First-principles data

Compound  Symmetry  Functional  Result
hexagonal lithium iodate  -  an optimally tuned hybrid (PBE-based, with a spin-orbit correction)  excess of the minimum direct energy gap over E_g as predicted by the optimally tuned hybrid 0.01 eV
Th2GeAs  R-3m, rhombohedral  r2SCAN  room-temperature resistivity 20.1 μΩ·cm
La2Cu2I  P-6m2, hexagonal  r2SCAN  r2SCAN plasma frequency 2.63 eV; r2SCAN square-wire resistivity ρ (w = 8 nm, T = 300 K) 74.8 μΩ·cm; ρ_ph(77 K) from Ziman's formula with r2SCAN 19.48 μΩ·cm; r2SCAN phonon-limited TCR at room temperature 0.34 % per K; r2SCAN Drude scattering time τ at room temperature 8.0 fs; ratio of the resistivity along the least conductive direction to that along the most conductive 19.44
Li9Br7Cl2  Fm-3m  r2SCAN+rVV10  V/N 19.3 Å³/atom